Ag [Fm-3m], in shear on (001) along [110], other stresses relaxed by DFT-PBEsol (remark: past the first instability in r2SCAN) → true shear stress τ at γ = 14% 5.09 GPa, true shear stress τ at γ = 17.5% 5.47 GPa, true shear stress τ at γ = 21% 5.55 GPa, true shear stress τ at γ = 24.5% 5.43 GPa, true shear stress τ at γ = 28% 5.18 GPa
zinc-blende CdTe [F-43m], interstitial Si by DD-RSH-CAM (remark: the guest may have taken a host atom's site) → distance between Si and its nearest neighbor Te in the +4 charge state 2.53 Å
the reaction COOH* → CO2* + H* on Rh(100) by RPBE//rev-vdW-DF2 (remark: not checked against measurements) → reaction energy with each species adsorbed separately 0.18 eV
gas-phase reaction (cod)Rh(acac) + SiH2Cl2 → (cod)Rh(SiHCl2) + acacH, Hacac: acetylacetone (enol), acac: acetylacetonate, cod: 1,5-cyclooctadiene by r2SCAN-D4//ωB97X-D3(BJ) (remark: not checked against measurements) → enthalpy of the singlet transition state for step 1 of 2 relative to the separated reactants at 298 K 2.9 kJ mol⁻¹